{"formula": "bare amorphous InGaZnO4", "case": "Cl atom (bonded to Ti, and to Zn of the surface) of intact adsorbed TiCl4, coverage 0.86 per nm²", "xc": "PBEsol ΔSCF on r2SCAN+rVV10 geometries", "remark": "its lab check passed, but had no case like this; one small patch, and a learned potential made the glass", "Cl 2p3/2 BE (vs. E_vac of the adsorbate-free surface, one-point calibration to experiment) [eV]": 204.65}